Computed values

In2Ga3AsSb4 (Cm, no. 8), neutral vacancy on the Ga sublattice (site 3 of 3), relative to the pure elements, supercell of 30 atoms
functional: r2SCAN meta-GGA
remark: doubtful
ΔEf: 2.45 eV

B4PAsSb2 (I-42m, no. 121), neutral vacancy on the Sb sublattice, relative to the pure elements, supercell of 32 atoms
functional: HSE06 hybrid DFT
remark: doubtful: it includes the strain energy of another functional's geometry
ΔEf: 5.13 eV

Cd4Zn2Se5Te (Cm, no. 8), neutral vacancy on the Zn sublattice (next to 3 Se and 1 Te), relative to the pure elements, supercell of 36 atoms
functional: MS0
remark: doubtful: it includes the strain energy of another functional's geometry
ΔEf: 3.17 eV

Cu5Si (P-62m, no. 189), neutral vacancy on the Cu sublattice (next to 10 Cu and 2 Si), 36-atom host supercell, Si-rich regime
functional: r2SCAN meta-GGA
ΔEf: 0.82 eV

CsAgCl3 (I4/mmm, no. 139), neutral vacancy on the Ag sublattice (4-fold site), relative to the pure elements, supercell of 40 atoms
functional: r2SCAN+SOC
remark: doubtful: it includes the strain energy of another functional's geometry
ΔEf: 1.84 eV

FeCuO3 (R-3), neutral Cu-on-Fe antisite, 40-atom cell, from the pure elements
functional: r2SCAN meta-GGA
remark: not the ground state; doubtful
ΔEf: 2.70 eV

Ti5TaIr2 (P-4m2, no. 115), neutral antisite Ir on the Ti sublattice (site 1 of 2), relative to the pure elements, supercell of 32 atoms
functional: DFT (PBEsol)
ΔEf: -1.11 eV

Ca2AgZn5 (P2_1/m, no. 11), neutral vacancy on the Zn sublattice (8-fold site), relative to the pure elements, supercell of 32 atoms
functional: PET-OMAD-S (machine-learned potential)
ΔEf: 1.04 eV

Hf3ZrS7Se (Pm, no. 6), neutral vacancy on the S sublattice (site 1 of 7), relative to the pure elements, supercell of 24 atoms
functional: rVV10
ΔEf: 4.29 eV

HfZrCTe (P-3m1, no. 164), neutral antisite Hf on the Zr sublattice, relative to the pure elements, supercell of 32 atoms
functional: r2SCAN meta-GGA
ΔEf: 0.23 eV

Mn4AuSiC2 (P-6m2, no. 187), neutral antisite Si on the Au sublattice, relative to the pure elements, supercell of 32 atoms
functional: r2SCAN+rVV10
ΔEf: 0.41 eV

HfTi5N6 (P4/mmm), neutral Hf-on-Ti antisite (site 2 of 3), 48-atom cell, from the pure elements
functional: PET-MAD-S 1.6 (machine-learned potential)
ΔEf: 0.25 eV